InGaAs₂(001) contacted by W₅Si₃ was studied in r²SCAN with HSE06 band edges (remark: this method failed its lab check), where its electron Schottky barrier equals 0.07 eV and its hole Schottky barrier equals 0.45 eV. Within r²SCAN+rVV10, Ir(111) bonded to AlN(101̄0) is found to have an equilibrium interface separation deq of 2.18 Å. Within DFT-r2SCAN, Ge(001) contacted by PdCu₃ is found to have an interfacial energy of 0.50 J m-2. Within a dielectric-dependent hybrid with spin–orbit coupling, β-Ga2O3/β-In0.25Ga1.75O3 on β-Al0.25Ga1.75O3(−201) is found to have a conduction band offset Ec(β-In₀.₂₅Ga₁.₇₅O₃) − Ec(β-Ga₂O₃) of -0.049 eV, a computed Eg(β-Ga₂O₃) of 5.118 eV and a computed Eg(β-In₀.₂₅Ga₁.₇₅O₃) of 4.901 eV.